LuInGa2O6 [P-3m1] / GGA-PBEsol (remark: doubtful) / calculated band gap Eg: 1.91 eV
w-aluminum nitride / r²SCAN+D4 / calculated band gap Eg: 4.95 eV; vs experiment: band gap 6.2 eV (2H, 300 K)
In2GaAlO6 [P-6m2] / LDA / E_f: -2.32 eV per atom
MnCoNi6 [P4/mmm, #123] / PW91 / net magnetization: 1.09 μB/atom
Cd5HgTe6 [P3m1, #156] / PET-OMat-S (machine-learned potential) / E_f: -0.41 eV per atom
HfZr2CN2 [C2/m] / GGA-PBEsol / a: 16.79 angstrom / unit-cell parameter b: 3.236 angstrom / unit cell dimension c: 5.608 angstrom / calculated density: 9.271 g cm⁻³ / ⟨dNN⟩: 2.265 angstrom / β angle of the conventional unit cell: 109.5 degrees
MnNiTi2O6 [R3, #146] / GGA-PBE / maximum local spin moment: 4.225 μB
Ru2Co3Ni3 [P4mm, #99] / r²SCAN / D(E) averaged from about 0.2 eV below to about 0.2 eV above EF: 0.847 states/eV per atom / spin polarization near EF: -31.54 % / maximum local spin moment: 1.839 μB
Bi2FeAlO6 [Pmm2, #25], (001) biaxial strain, ε = +2% / r²SCAN+rVV10 (remark: not the ground state; doubtful) / orientationally averaged effective hole mass (harmonic average): 2.329 m0
InVSe4 [P21/c], +1% uniaxial strain along [010] / GGA-PBEsol / maximum distance from Se to its first-shell neighbors: 2.920 angstrom / mean lateral strain ε_lat: -0.241 %
MgHfSi2O7 [C2, #5], (010) biaxial strain, ε = +2.4% / GGA-PBEsol / electron effective mass m*: 0.51 m0
In2BSb3 [P-3m1], +2% biaxial strain in the (11-20) plane / r²SCAN / a: 3.506 angstrom / unit cell dimension c: 14.28 angstrom / calculated density: 6.728 g cm⁻³ / ⟨dNN⟩: 2.898 angstrom / shortest center-to-vertex distance in the In coordination polyhedron: 3.363 angstrom / maximum distance from In to its first-shell neighbors: 3.625 angstrom